DFT results

| crystal | system | method | remark | ΔE_ads relative to the clean surface (positive = weaker adsorption) [eV] |
|---|---|---|---|---|
| SiH3 adsorbed on Mo(110) precovered with 2.3 acac per nm² | 1.75 nm² cell, acac: acetylacetonate | RPBE//rev-vdW-DF2 | the same calculation in rev-vdW-DF2 missed its lab check on clean surfaces; the layer has a lower arrangement that the search missed; the clean surface's cell may differ in width | 0.53 |
| Ir(EtCp)(CO)2 adsorbed on Ir(111) precovered with 5.6 CO per nm² | 1.61 nm² cell | optB88-vdW//rev-vdW-DF2 | the same calculation in rev-vdW-DF2 missed its lab check on clean surfaces; an adsorbate's ring lies on the surface, and has nearly left its metal; it binds differently on the clean surface | 0.87 |
| Cu(hfac)(vtms) adsorbed on Al-terminated θ-CuAl2(001) precovered with 13.7 H per nm² | 1.83 nm² cell, hfac: hexafluoroacetylacetonate, vtms: vinyltrimethylsilane, SiC5H12 | rev-vdW-DF2 | this method missed its lab check on clean surfaces; the surface itself rearranges; the layer rearranges into a higher form than its reference, and a lower one may exist; it may split as it lands; may include a further rebuilding of the surface; it binds differently on the clean surface | 0.67 |
| SiH3N(CH3)2 adsorbed on Ni-terminated δ-Ni2Si(100) (axes b < a < c) precovered with 5.7 Cl per nm² | 1.05 nm² surface supercell | rev-vdW-DF2 | this method missed its lab check on clean surfaces; the layer rearranges into a higher form than its reference, and a lower one may exist; it may split as it lands; an adsorbed state may be short-lived | 0.54 |
| SiH3SiH2/(CH3)3CN-covered tetragonal MoSi2(112) (Si-terminated, 2.4 (CH3)3CN/nm²) | 1.65 nm² surface supercell | RPBE//rev-vdW-DF2 | the same calculation in rev-vdW-DF2 missed its lab check on clean surfaces; the clean surface's cell may differ in width | 0.99 |
| Al(C2H5)3 adsorbed on Al/Sc-terminated Al3Sc(111) precovered with 2.5 (MeCp) per nm² | 2.03 nm² surface supercell | optB88-vdW//rev-vdW-DF2 | the same calculation in rev-vdW-DF2 missed its lab check on clean surfaces; the surface itself rearranges; may include a further rebuilding of the surface; the clean surface's cell may differ in width; it binds differently on the clean surface | 0.42 |
| C2H5(ads) on Rh(111) with an initial acetylacetonate coverage of 1.9 per nm² | 1.57 nm² cell, acac: acetylacetonate | optB88-vdW//rev-vdW-DF2 | the same calculation in rev-vdW-DF2 missed its lab check on clean surfaces; the clean surface's cell may differ in width | -0.10 |
| CH3CH2OH adsorbed on Ru(0001) precovered with 1.3 dmpd per nm² | 1.59 nm² cell, dmpd: 2,4-dimethylpentadienyl | optB88-vdW//rev-vdW-DF2 | the same calculation in rev-vdW-DF2 missed its lab check on clean surfaces; the clean surface's cell may differ in width | 0.13 |
| Si3H8 adsorbed on Si-terminated IrSi(011) (axes b < a < c) precovered with 4.4 PF3 per nm² | 1.57 nm² cell | r²SCAN+rVV10//rev-vdW-DF2 | the same calculation in rev-vdW-DF2 missed its lab check on clean surfaces; an adsorbed state may be short-lived; it may split as it lands; it binds differently on the clean surface | 0.27 |
| AlCl3 adsorbed on Al/Co-terminated CoAl(110) precovered with 6.6 Cl per nm² | 0.91 nm² cell | rev-vdW-DF2 | this method missed its lab check on clean surfaces; the layer rearranges into a higher form than its reference, and a lower one may exist; an adsorbed state may be short-lived; it may split as it lands | 1.00 |
| SiH4 adsorbed on Si-terminated MnP-type RhSi(011) (axes b < a < c) precovered with 4.4 CH2CHCH2 per nm² | 1.58 nm² surface supercell | RPBE//rev-vdW-DF2 | the same calculation in rev-vdW-DF2 missed its lab check on clean surfaces; it binds differently on the clean surface | -0.07 |
| dmap adsorbed on Al/Ni-terminated NiAl(110) precovered with 2.4 dmap per nm² | 1.64 nm² cell, dmap: 1-dimethylamino-2-propoxide | RPBE//rev-vdW-DF2 | the same calculation in rev-vdW-DF2 missed its lab check on clean surfaces; the layer rearranges into a higher form than its reference, and a lower one may exist; the layer has a lower arrangement that the search missed; the clean surface's cell may differ in width | 0.80 |
| CoH(PF3)3 adsorbed on the Si-precovered (15.4 nm⁻²), Co/Si-terminated (100) surface of CoSi | 1.56 nm² surface supercell | rev-vdW-DF2 | this method missed its lab check on clean surfaces; the layer is metastable; the clean surface was searched harder than the layer | 0.48 |
| SiH3Cl/Si-terminated Mo3Si(110) with an Cl precoverage of 8.9 nm⁻² | 1.35 nm² surface supercell | r²SCAN+rVV10//rev-vdW-DF2 | the same calculation in rev-vdW-DF2 missed its lab check on clean surfaces; it binds differently on the clean surface | 1.36 |